We ran GGA-PBEsol on W-site Ge at an edge dislocation with b ∥ ⟨100⟩ in W (#229) (⟨100⟩(011) slip system, dislocation line along ⟨011⟩, one defect every 8.9 Å along the dislocation) and found that its distance between Ge and its closest neighboring atom at the core is 2.52 angstrom, its Löwdin charge on Ge at the dislocation core is -0.44 e, its distance of the lowest-energy site from the dislocation core centre is 1.6 angstrom and its excess Voronoi cell volume at its preferred segregation site in the solute-free core is -5.7 %.
When Ge on P's site at the B core of the 30° Shockley partial in BP (F-43m) (Burgers vector 1/6⟨112⟩, line along ⟨110⟩, glide plane (111), core structure: glide set, with its core atoms paired along the line, one defect per 12.8 Å of line) is calculated with r²SCAN, the Ge nearest-neighbour distance at the dislocation core (q = -1) is 2.02 angstrom, the Löwdin atomic charge of Ge at the dislocation core (defect charge state -1) is 0.42 e, the distance of the lowest-energy site from the dislocation core centre, charge state -1 is 2.8 angstrom and the percentage excess in Voronoi volume, in the pristine core, at its preferred site in charge state -1 is 7.2 %.